AuHfN [I4/mmm, #139]; DFT-r2SCAN; heat of formation -1.3 eV atom⁻¹
Ba2SiS5 [Cm, #8]; DFT-PBEsol; heat of formation -1.4 eV atom⁻¹
InGaSe3 [Cmc21, #36]; TM (remark: doubtful: it includes the strain energy of another functional's geometry); heat of formation -0.6 eV atom⁻¹
TiP2S6 [R3, #146]; r2SCAN+D3(BJ); heat of formation -0.8 eV atom⁻¹
dizirconium silicide (Zr2Si) [I4/mmm, #139]; r2SCAN+SOC; heat of formation -0.7 eV atom⁻¹ [experimental value: Zr2Si (CuAl2 type, I4/mcm): formation enthalpy -50 kcal/mol, or -0.723 eV/atom (298 K)]
Sc5As4S [Immm]; MACE-MPA-0 (machine-learned potential); heat of formation -1.5 eV atom⁻¹
Hg4SeS3 [Pm, #6]; rev-vdW-DF2; heat of formation -0.2 eV atom⁻¹
Al2Ga3P4Sb [R3m, #160]; DFT (LDA) (remark: doubtful: it includes the strain energy of another functional's geometry); heat of formation -0.4 eV atom⁻¹
Au3Zr2Mg [P4/mmm, #123]; vdW-DF3-opt2 (remark: doubtful: it includes the strain energy of another functional's geometry); heat of formation -0.6 eV atom⁻¹
Zr2Hf2S7Se [Cm, #8], atomically thin sheet, number of layers: 1; PET-OMAD-S+D3(BJ) (machine-learned potential); heat of formation -1.5 eV atom⁻¹
TiSiSb [P4/nmm, #129]; r2SCAN+D3(BJ)-ATM; heat of formation -0.5 eV atom⁻¹
Fr2AsOF5 [I4mm, #107]; DFT-r2SCAN; heat of formation -2.5 eV atom⁻¹
Zn3Pt3Sc2Zr [Amm2, #38]; DFT-PBEsol; heat of formation -0.9 eV atom⁻¹
Cd3MgTeSe3 [R3m, #160]; DFT-HSE06; heat of formation -0.9 eV atom⁻¹
InRh2Np2 [P4/mbm, #127]; DFT (LDA) (remark: doubtful: it includes the strain energy of another functional's geometry); heat of formation 0.0 eV atom⁻¹
Sn3Ge2Si [I-4m2]; DFT (LDA) (remark: doubtful: it includes the strain energy of another functional's geometry); heat of formation 0.1 eV atom⁻¹
lithium metasilicate (Li2SiO3) [Cmc21, #36]; DFT-PBEsol; heat of formation -2.6 eV atom⁻¹ [experimental value: formation enthalpy -1648.1 kJ/mol, or -2.8469 eV/atom (298 K)]
TbLiSe2 [R-3m, #166]; PET-OMat-S (machine-learned potential); heat of formation -1.7 eV atom⁻¹
TaHfSSe3 [Pm, #6], atomically thin sheet, number of layers: 1; rev-vdW-DF2; heat of formation -1.1 eV atom⁻¹
AuYSi [P-62m, #189]; PET-OMat-S (machine-learned potential); heat of formation -0.8 eV atom⁻¹
Cd2MgSTeSe [C2/c, #15]; DFT-r2SCAN; heat of formation -0.8 eV atom⁻¹
Fe2RuOsP4 [Pm, #6]; SevenNet-0 (machine-learned potential) (remark: doubtful: it relaxed to a cell whose proportions differ from the given one's by over 8%); heat of formation -0.6 eV atom⁻¹
InNaSe2 [R-3m, #166]; PET-MAD-S 1.6 (machine-learned potential); heat of formation -1.0 eV atom⁻¹
Mn4Fe4Co [I4/mmm]; MS0 (remark: doubtful: it includes the strain energy of another functional's geometry); heat of formation 0.0 eV atom⁻¹